orthorhombic Y2TiO5, temperature: 1500, phases: crystal; DFT (r2SCAN); AIMD crystal volume at 1500 K: 14.00 Å³ per atom